Computed values

N_i in an m-HfO<sub>2</sub>(010) stack with TiN(001) electrodes on both sides (2.1 Å from the electrode's outer plane at interface 1, 9.4×10¹³ per cm²) was studied in LAK (remark: one site in one model; the defect moves or rebonds away from this site; includes a wider rearrangement of the stack; only its sign was checked against measurements), where its shift of the electron barrier (positive if the effective work function rises) equals 0.55 eV.
Within HSE06, Al substituting for Ti in a TiN(001)/monoclinic ZrO<sub>2</sub>(010)/TiN(001) stack carrying 5.5 extra O atoms per nm² (1.0 Å from the electrode's outer plane at interface 1, at a site bonded to 5 N + 1 O, 9.2×10¹³ per cm²) (remark: one site in one model; the defect moves or rebonds away from this site; only its sign was checked against measurements) is found to have a shift of the electron barrier (positive if the effective work function rises) of -0.07 eV.